Simulation summary

crystal, space group, system, theory, remark, result
α-cristobalite SiO2(101) slab with 4.9 single Si–OH groups per square nanometer of surface, -, "reaction O-AlMe2* + AcOH → O-AlMe(OAc)* + CH4 (co-reactant's ligand exchange; following O-H* + AlMe3 → O-AlMe2* + CH4; the grafted Al is bonded to one O and one OH of the surface), simulation box cross-sectional area: 1.63 nm2", r2SCAN+rVV10, -, "highest occupied level of the slab relative to the vacuum level after the reaction and removal of any gaseous product -7.07 eV; lowest unoccupied orbital energy of the slab on the vacuum scale after the step, once any gaseous product has left -1.61 eV; Δμ⊥ per cell after the step vs. the surface before it (positive outward, any gas product removed) 0.26 e Å"
ScF3(100) (5-fold-coordinated site), -, "reaction Sc* + 3 F* + 3 Zn(C2H5)2(g) → Sc vacancy + Sc(C2H5)3(g) + 3 ZnF(C2H5)(g) at a top Sc atom (originally bonded to 5 F), periodic surface cell, 1.62 nm² in area", RPBE//r2SCAN+rVV10, r2SCAN+rVV10 missed its lab check on which materials etch; includes a rearrangement of the surface; the vacancy's form may be peculiar to r2SCAN+rVV10, ΔE_rxn per atom removed (overall reaction) 8.92 eV
Mo-site-doped 2H-MoTe2 (P63/mmc) with an atomic ratio Nb/(Mo + Nb) of 4.17% (5.4×10²⁰ cm⁻³), -, "layered bulk, neutral dopants in a periodic supercell, undoped r2SCAN+rVV10 lattice parameters, without SOC", LAK on r2SCAN+rVV10 geometries, the same calculation in HSE06 missed its lab check, rigid-band optical mass of the undoped host at the same hole density 1.18 m0; unscreened intraband plasma energy ħω_p of the dopant-free host with the Fermi level rigidly shifted to the same hole density 0.794 eV
monoclinic zirconium(IV) oxide, -, "Sr–vacancy defect pair (Sr_Zr–Va_O), charge +1, spin 1/2, on the O site with 3 Zr at a mean 2.09 Å, about C1 symmetry, nucleus: O with 3 Zr at 2.10 to 2.19 Å, 1 O at 2.24 Å and 1 Sr at 2.40 Å, 2.24 Å from the atom with the most spin", HSE, this charge is never the stable one, p-orbital spin population in the atom's PAW sphere 0.173 electrons
In2O3 (amorphous), -, "H atom (neighbours In at 1.76 Å (which has 4 O); nearest O at 2.52 and 2.60 Å) at an O vacancy with one H 2.1 Å away (charge -1; as H on metal; the missing O was bonded to 3 In; the metals nearest to the vacant site are In at 1.6 Å, In at 1.8 Å, In at 2.1 Å, In at 3.6 Å and In at 3.8 Å)", LAK on r2SCAN geometries, "such values missed their lab check, which had only other elements; a learned potential made the glass; it may ionize in a larger cell; metals trap two of the electrons, and in HSE06 such forms are almost never as stable as charge +1", quadrupolar coupling C_Q(²H) 0.052 MHz; electric-field-gradient (EFG) asymmetry η 0.16
reaction Cu(hfac)2(g) + 2 Al(CH3CH(CH2)CH3)3(g) → CuAl2(s) + 3/2 CF3CHCHC(CF3)O(g) + 6 CH3C(CH2)CH3(g) + 5/2 CO(g) + H2(g) + 3 HF(g), -, hfac: hexafluoroacetylacetonate, ωB97M(2) with measured sublimation enthalpies and rev-vdW-DF2's formation energy of the solid, the same calculation in ωB97M-V missed its lab check, reaction enthalpy at 298 K 3.15 eV
Ru (elemental ruthenium), P63/mmc, "substrate-free layer, 0.68 nm thick, parallel to the (11-20) plane, 5-atomic-layer slab, ordered F adsorption on the top side at a coverage of 5 × 10¹⁴ atoms/cm²", PBEsol on rescaled r2SCAN geometries, this method missed its lab check on elements' work functions, WF (avg. of top and bottom faces) 5.13 eV
V_O–F complex near the a-Al2O3/β-Ga2O3(-201) interface, -, "within non-crystalline Al2O3, 1.4 Å from interface no. 1", HISS, one site in one model; a lower structure may be missing; not checked against measurements, "passivation reaction energy (negative if exothermic) exchanging atoms with F2 molecules (Fermi level at mid-gap of β-Ga2O3) -4.79 eV; passivation reaction energy (negative if exothermic) from HF, releasing 1/2 H2 (Fermi level at mid-gap of β-Ga2O3) -1.75 eV"
Mo3Si (trimolybdenum silicide), Pm-3n, "V_Si–B complex, nearest neighbors of B: 12 Mo", r2SCAN+rVV10 on rescaled r2SCAN geometries, not checked against measurements, "interstitial B–vacancy binding energy without zero-point correction (positive = attractive) 5.42 eV; Eb(B–vacancy) for interstitial B (positive = bound, incl. r²SCAN ZPE) 5.49 eV"
W-site-doped 2H-WS2 (P63/mmc) with an atomic ratio V/(W + V) of 3.12% (5.7×10²⁰ cm⁻³), -, "layered bulk, neutral dopants in a periodic supercell, undoped r2SCAN+rVV10 lattice parameters, without SOC", r2SCAN on r2SCAN+rVV10 geometries, not checked against measurements, "E_VBM − EF (pristine host, rigid bands, equal hole concentration) 0.357 eV; g(EF) of the undoped host in the rigid-band model at equal hole concentration 2.6e+21 per eV per cm³"
"polar orthorhombic (Pca21) HfO2 with La on 12.5% of the cation sites, Si on 6.25% of the cation sites and compensating vacancies on 3.12% of the O sites", -, "stress-free, one quasi-random Hf26La4Si2O62 cell, single domain, axis 1 the long one and 3 along the polarization as counted from fluorite", HSE, not checked against measurements, elastic stiffness coefficient c11 (Voigt notation) 284 GPa; elastic stiffness coefficient c22 (Voigt notation) 346 GPa; elastic stiffness coefficient c33 (Voigt notation) 330 GPa; elastic stiffness coefficient c23 (Voigt notation) 127 GPa; elastic stiffness coefficient c13 (Voigt notation) 89 GPa; elastic stiffness coefficient c12 (Voigt notation) 129 GPa
germanium-doped InSb (F-43m) with a dopant concentration of 9.0×10²⁰ atoms/cm³ (6.25% of the antimony replaced), -, "without spin-orbit coupling, r2SCAN+rVV10 cell size and shape kept as before doping, periodically spaced neutral dopants", TASK on r2SCAN geometries, not checked against measurements, "E_VBM − EF (pristine host, rigid bands, equal hole concentration) 0.324 eV; g(EF) of the undoped host in the rigid-band model at equal hole concentration 4.6e+21 per eV per cm³"